Calculated properties

NiGeO₃ (space group R3̄); r²SCAN; hole mass (harmonic mean over directions): 3.770 m_e; largest spin moment on one atom: 1.678 μB
C₂₇H₂₀OSe₂ (space group P1̄); LDA; hole mass (harmonic mean over directions): 4.911 m_e
Pb₂ZnF₆ (space group I4/mmm); v2-sregTM; hole mass (harmonic mean over directions): 1.181 m_e
BaHfN₂ (space group P4/nmm); r²SCAN (remark: doubtful); hole mass (harmonic mean over directions): 0.890 m_e
PO₂ (space group P2₁/c); r2SCAN+D3(BJ); hole mass (harmonic mean over directions): 1.788 m_e; shear modulus (Hill average): 30.11 GPa; Young's modulus (Hill average): 71.99 GPa
Ga₂SiO₅ (space group Pnma), at a pressure of 3 GPa; GGA-PBEsol; hole mass (harmonic mean over directions): 3.040 m_e
NaLaIn₂I₆ (space group R3), uniaxial strain ε = -3% along [0001]; GGA-PBEsol; hole mass (harmonic mean over directions): 1.275 m_e; energy relative to the unstrained cell: 0.933 meV/atom; uniaxial stress, positive in tension: -0.203 GPa
CaTi₂O₅ (space group P1̄), at the lattice parameters of CaGe₂O₅; r²SCAN (remark: doubtful); hole mass (harmonic mean over directions): 1.379 m_e
BaAu₂GeS₂Se₂ (space group P2₁2₁2); r²SCAN; hole mass (harmonic mean over directions): 0.537 m_e
SnZrO3 (space group Amm2), +1% biaxial strain in the (010) plane; GGA-PBEsol; hole mass (harmonic mean over directions): 0.562 m_e; energy relative to the unstrained cell: 1.354 meV/atom; mean in-plane stress, positive in tension: 1.748 GPa
Lu₃NbO₇ (space group Cmcm), at the lattice parameters of La₃NbO₇; r²SCAN; hole mass (harmonic mean over directions): 1.750 m_e
GeSc₂S₄ (space group Cccm); r²SCAN; hole mass (harmonic mean over directions): 0.423 m_e; energy relative to the I-4m2 order: 11.92 meV/atom
boron nitride (BN) (space group Fmm2), [100]–[010] shear strain: +4.5%; GFN1-xTB (tight binding) (remark: doubtful); hole mass (harmonic mean over directions): 1.362 m_e
AtBr₂Cl (space group Cmc2₁); r2SCAN+D4; hole mass (harmonic mean over directions): 1.461 m_e
C8H10N2 (space group P21/c), at 2 GPa; r2SCAN+D3(BJ); hole mass (harmonic mean over directions): 1.424 m_e
ordered GaI₀.₅Br₀.₅ (space group C2/m); r2SCAN-L; hole mass (harmonic mean over directions): 0.170 m_e
ScY2Ga2N5 (space group Imm2); GGA-PBEsol; hole mass (harmonic mean over directions): 2.889 m_e; shear modulus (Hill average): 35.85 GPa; Young's modulus (Hill average): 99.09 GPa; Poisson's ratio (Hill average): 0.382; longitudinal speed of sound in a polycrystal: 6.137 km/s
silver aluminum disulfide (AgAlS₂) (space group Pna2₁); optB88-vdW (remark: doubtful); hole mass (harmonic mean over directions): 0.989 m_e
LiYBr₄ (space group P2/m); rev-vdW-DF2 (remark: doubtful); hole mass (harmonic mean over directions): 1.125 m_e
C₂₂H₁₅I₂O₆P (space group P1); HSE06+D3(BJ) (remark: doubtful); hole mass (harmonic mean over directions): 2.046 m_e
AgCd2GaS4 (space group Pmn21), -1.5% biaxial strain in the (001) plane; TASK; hole mass (harmonic mean over directions): 0.704 m_e
BaHTeI (space group P63mc); LDA (remark: doubtful: it relaxed to a cell whose proportions differ from the given one's by over 8%); hole mass (harmonic mean over directions): 0.795 m_e; elastic constant C11: 27.23 GPa; elastic constant C12: 32.94 GPa; elastic constant C13: 13.57 GPa; elastic constant C33: 9.60 GPa
ordered Ag₂GeS₂Te₀.₅Se₀.₅ (space group Cm), (001) biaxial strain, ε = +2%; r²SCAN; hole mass (harmonic mean over directions): 0.283 m_e; energy relative to the unstrained cell: 4.331 meV/atom; mean in-plane stress, positive in tension: 1.496 GPa
zinc orthosilicate-V (space group Imma), (100) biaxial strain, ε = -1.2%; r²SCAN; hole mass (harmonic mean over directions): 1.230 m_e; energy relative to the unstrained cell: 2.987 meV/atom; mean in-plane stress, positive in tension: -3.972 GPa